InGaZnO<sub>4</sub> (amorphous, low density, 5.24 g/cm³), O atom (bonded to 1 In, 1 Ga and 1 Zn; 2.56 Å from the defect) at an O vacancy holding one H (charge -1; as H on metal; the missing O was bonded to 1 In, 2 Ga and 1 Zn; nearest metals Zn at 1.6 Å, In at 2.0 Å, Ga at 2.3 Å, In at 3.2 Å and Ga at 3.4 Å); HSE06 on r2SCAN geometries (remark: such values missed their lab check; a learned potential made the glass; it may ionize in a larger cell; metals trap two of the electrons, and in HSE06 such forms are almost never as stable as charge +1; the sign means little, as η is near 1); ¹⁷O QCC (C_Q) -5.28 MHz